DFT results

According to HSE06, As at the Te position in LaYO2Te (I4mm) (1 in 5) has a theoretical largest E_g near the Fermi energy of 1.575 eV, a theoretical ε(lowest unoccupied) − ε(highest occupied) of 0.000 eV, a total spin magnetic moment of the cell of 1 μB and a largest single-site spin moment (m_max) of 0.512 μB.
According to LDA, P at the N position (site 2 of 5) in aluminum nitride (R3m) (1 in 35) has a theoretical largest E_g near the Fermi energy of 3.084 eV and a theoretical ε(lowest unoccupied) − ε(highest occupied) of 3.084 eV. Measurements on undoped AlN (wurtzite, P63mc) find a band gap of 6.23 eV.
According to HSE06, Cd7ZnSe5Te3 (P3m1) has a theoretical largest E_g near the Fermi energy of 0.925 eV and a theoretical ε(lowest unoccupied) − ε(highest occupied) of 0.925 eV.
According to HISS, stannite-type Cu2CdSnTe4 has a theoretical largest E_g near the Fermi energy of 1.148 eV and a theoretical ε(lowest unoccupied) − ε(highest occupied) of 1.148 eV.
According to DSH, KLaO2 (P6_3/mmc) has a theoretical largest E_g near the Fermi energy of 6.785 eV and a theoretical ε(lowest unoccupied) − ε(highest occupied) of 6.785 eV.
At the DD-PBE0 level, KSrBr3 (Cmcm) shows a theoretical largest E_g near the Fermi energy of 7.190 eV and a theoretical ε(lowest unoccupied) − ε(highest occupied) of 7.190 eV.
According to r2SCAN, a neutral O interstitial in Zn4S3Te (P-4m2) (32-atom cell) has a theoretical largest E_g near the Fermi energy of 1.646 eV and a theoretical ε(lowest unoccupied) − ε(highest occupied) of 1.646 eV.
At the N12-SX level, iron trigallide (P4_2/mnm) shows a theoretical largest E_g near the Fermi energy of 0.940 eV and a theoretical ε(lowest unoccupied) − ε(highest occupied) of 0.940 eV.